Calculated properties

## MgSc4S5 (I4/m)
r²SCAN results
mean atomic volume: 18 Å³/atom

## TaCoIrZn (F-43m)
r²SCAN results
DOS at the Fermi level (SOC included): 0.31 per eV per atom
E_coh with spin-orbit coupling: 5.45 eV/atom

## Mg5Cu4Ag (P4/mmm)
r²SCAN results
Cu 3d projected DOS at the Fermi level (states/eV per Cu atom): 0.053
Ag 4d projected DOS at the Fermi level (states/eV per Ag atom): 0.025

## NaRaBS3 (C2/m)
r²SCAN shifted to the HSE06 gap results
long-wavelength index of refraction: 2.06
electronic part of the relative permittivity (ε_el): 4.26
RI at 589 nm: 2.14
static electronic birefringence: 0.222
Δn at 589 nm: 0.260
V-number: 20